First-principles data

crystal & space group & case & functional & remark & E(pair) − E(isolated defects) [eV] \\
\hline
Ta$_6$GeSe$_{11}$ & P31m & middle dopant pair & SG4 & doubtful: it includes the strain energy of another functional's geometry & -0.431 \\
Al$_5$B$_{20}$C$_2$N$_{23}$ & P1 & middle dopant pair & DFT (PBEsol) & doubtful: the cell isn't fully relaxed & -0.926 \\
In$_2$Ga$_5$GeP$_2$Sb$_6$ & Cm & middle dopant pair & MACE-MPA-0 (machine-learned potential) & - & 0.000 \\
Ta$_4$CrCo$_7$ & C2 & middle dopant pair & hybrid DFT (HSE06) & doubtful: it includes the strain energy of another functional's geometry & 10.32 \\
Pt12HfIn7 & P3m1 & middle pair & DFT (r2SCAN) & doubtful: the reference from which the result counts may be unsound & -0.651 \\
Ba6Au3Cu9Zn2As10 & C2 & close pair & DFT (PBEsol) & doubtful & -0.037 \\
Y$_4$Ru$_6$SiGe$_9$ & P1 & middle dopant pair & SevenNet-0 (machine-learned potential) & - & -0.004 \\
Hf8AgAu7In8 & Fmm2 & close pair & MS-B86bl & doubtful: it includes the strain energy of another functional's geometry & 0.000 \\
Ta$_4$GeS$_7$ & Cm & near configuration & SevenNet-l3i5 (machine-learned potential) & doubtful: it includes the strain energy of another functional's geometry & -0.251 \\
WAu$_9$Sn$_2$ & P1 & near configuration & HISS & doubtful: it includes the strain energy of another functional's geometry & -1.906 \\
Cu$_{10}$In$_5$B$_5$Se$_{18}$Br$_2$ & P1 & middle dopant pair & DFT (r2SCAN) & - & -0.722 \\
Cs4Tl2Rh2BrCl11 & P4mm & far pair & TM & doubtful: it includes the strain energy of another functional's geometry & 0.053 \\